Calculated properties

According to r2SCAN, MgSe4Te2Zn5 (space group P3m1, No. 156) (remark: without LO-TO splitting) has a highest phonon wavenumber at q = 0 (without LO–TO splitting) of 293 1/cm.
At the LDA level, As4B3In (space group P-4m2, No. 115) shows a density of states within about 0.2 eV of the Fermi energy of 0.070 states/eV per atom.